Ho3AsS2 (Immm) by r2SCAN+rVV10 -> bulk modulus 101 GPa
anti-K2NiF4-type Ca₄Bi₂O by r2SCAN+rVV10 -> shear modulus 35 GPa, Young's modulus 85 GPa
rhombohedral Ba₃Ru₂O₉ (R3̄c, rhombohedral) by r2SCAN meta-GGA -> elongation of the equilibrium shape 1, flatness of the equilibrium shape 1.638, share of the equilibrium shape on its main form of face 84 %, mean surface energy of the equilibrium shape 0.43 J/m², formation energy of a 5 nm particle -1.981 eV per atom, sphericity of the equilibrium shape 0.83
rhombohedral Sn₈Te₇Se (R3m, rhombohedral) by r2SCAN+rVV10 -> net magnetic moment 0.00 μB/atom
(201) tetragonal CaPd₄Ge₂ surface (P4₂/mnm, tetragonal) by r2SCAN meta-GGA -> surface energy 1.23 J/m2
tetragonal MgZnS₂ (P4̄m2, tetragonal) by r2SCAN+rVV10 -> bulk modulus 70 GPa
trigonal Sc₂TeO₆ (P321, trigonal) by r2SCAN meta-GGA -> shear modulus 73 GPa, Young's modulus 191 GPa
orthorhombic Ca₃MgTe₄ (Cmmm, orthorhombic) by r2SCAN meta-GGA -> shear modulus 27 GPa, Young's modulus 66 GPa